Y4Hf2TiSnO14 [#12]; DFT-PBEsol; electron effective mass 1.38 mₑ